Computed values

Task: estimate the r²SCAN+rVV10 result for Ba2InCrTe5 in Cmc21.
Answer: average volume per atom 34.4 Å^3/atom

Q: What does r2SCAN give for NiPdIn4 in I4/mcm?
A: The reflection dip wavelength λ_dip is 570 nm and the reflectance at the local minimum of the reflection spectrum is 55 %.

Q: What does r²SCAN+rVV10 give for C₁₈H₁₄N₂O₄Zn in C2/c?
A: The E(VB) − E(VB−1) is 0.00 eV.

Q: What does r2SCAN give for Cu₄MgSb₂ in P4₂/mnm?
A: The reflectance at 450 nm is 51 %, the reflectance at 550 nm is 58 %, the reflectance at 633 nm is 57 % and the reflectance at 650 nm is 58 %.

Q: What does r2SCAN give for Ag2CdPdF6 in C2/m?
A: The average Bader volume of Ag is 18.8 Å^3, the average Bader volume of Cd is 14.5 Å^3, the average Bader volume of Pd is 16.0 Å^3 and the average Bader volume of F is 12.7 Å^3.

Q: What does r2SCAN give for CsYS₂O₈ in P3̄?
A: The average Bader volume of Cs is 36.8 Å^3, the average Bader volume of Y is 12.6 Å^3, the average Bader volume of S is 3.5 Å^3 and the average Bader volume of O is 17.8 Å^3.

Task: estimate the r2SCAN result for WAg₃O₃F₃ in R3.
Answer: electron density-of-states effective mass 0.69 m₀, CB effective density of states at room temperature 1.4e+19 cm⁻³, energy of the next conduction band above the lowest one 1.50 eV, effective mass (holes) 3.5 m₀, hole DOS mass mdh 12 m₀ and effective density of states in the valence band at room temperature 1e+21 cm⁻³

Task: estimate the r²SCAN+rVV10 result for Ir₂PtTe₆ in C2/m.
Answer: elastic modulus c44 24.7 GPa, elastic modulus c55 56.3 GPa, elastic modulus c66 38.4 GPa, elastic modulus c15 -13.9 GPa, elastic modulus c25 2.0 GPa and elastic modulus c35 -14.6 GPa

Task: estimate the r2SCAN result for AlZrPt₂ in P6₃/mmc.
Answer: imaginary part of the dielectric constant due to interband transitions at 0.5 eV 26, imaginary part of the dielectric constant due to interband transitions at 0.75 eV 13, imaginary part of the dielectric constant due to interband transitions at 1 eV 7.7, imaginary part of the dielectric constant due to interband transitions at 1.25 eV 15, imaginary part of the dielectric constant due to interband transitions at 1.5 eV 14 and imaginary part of the dielectric constant due to interband transitions at 2 eV 11

Task: estimate the r2SCAN result for PtTiZr in Imma.
Answer: principal component of the electric field gradient at the zirconium site 3.19 ×10²¹ V/m², asymmetry parameter of the electric field gradient at Zr 0.15, magnitude of CQ(Zr) 13.6 MHz, highest NQR transition frequency for Zr 4.05 MHz, principal component of the electric field gradient at the titanium site -2.20 ×10²¹ V/m² and asymmetry parameter of the electric field gradient at Ti 0.92

Task: estimate the r2SCAN result for SnSc₂S₄ in Cmcm.
Answer: computed min. direct gap (incl. SOC) 1.25 eV

Task: estimate the r2SCAN result for Zn₃Au₃Ag₂ in Immm.
Answer: bare plasma frequency ωpl 8.10 eV, √⟨v_F²⟩ 12.4 ×10⁵ m/s, product of electrical resistivity ρ and carrier mean free path λ 9.60 ×10⁻¹⁶ Ω m², lowest plasma frequency ωp 7.64 eV, ħω_p (max) 8.51 eV and resistivity–mean free path product along the best axis 9.22 ×10⁻¹⁶ Ω m²

Q: What does r2SCAN give for La2Pt4Zn5 in Fmmm?
A: The N_5d(EF) of La in states/(eV·La atom) is 0.74, the N_4f(EF) of La in states/(eV·La atom) is 0.071, the N_5d(EF) of Pt in states/(eV·Pt atom) is 0.14 and the N_3d(EF) of Zn in states/(eV·Zn atom) is 0.009.

Q: What does r2SCAN give for Zr₅Ge₂Si₂ in Cmce?
A: The N_4d(EF) of Zr in states/(eV·Zr atom) is 0.90, the N_4s(EF) of Ge in states/(eV·Ge atom) is 0.014, the N_4p(EF) of Ge in states/(eV·Ge atom) is 0.21 and the N_3p(EF) of Si in states/(eV·Si atom) is 0.10.

Q: What does r²SCAN+rVV10 give for C10H6F2N4 in P-1?
A: The hull distance is 348 meV atom⁻¹, the energy of cohesion is 5.21 eV per atom and the mass density is 1.68 g/cm3.

Q: What does r²SCAN+rVV10 give for SbTeSe3 in P21/m?
A: The CIELAB lightness is 71, the CIELAB red-green coordinate a* is 0.00, the CIELAB b* is -6 and the metric chroma C*ab is 6.